DFT results

Within r2SCAN+rVV10 with HSE06 band edges, P-3m1 PtS2(0001) on P21/m V2O5(001) is found to have a valence offset (film less substrate) of 2.24 eV and a conduction offset (film less substrate) of 0.608 eV.
Rh(111) deposited on TiC(100), coincidence cell 2 was studied in r2SCAN+rVV10, where its work of separation equals 3.56 J/m², its shortest distance across equals 2.08 Å and its contact potential equals 0.581 eV.
monolayer WSSe (S side down) on TaS2 was studied in r2SCAN+rVV10, where its unrelaxed work of separation equals 0.323 J/m², its spacing equals 3.22 Å, its work function of the contact equals 6.13 eV and its change of vacuum level on adding the sheet equals -1.01 eV.
Within r2SCAN+rVV10 with HSE06 band edges, P63mc ZnO(0001)A on R-3m Al4C3(0001) is found to have a valence offset (film less substrate) of -1.68 eV and a conduction offset (film less substrate) of -1.30 eV.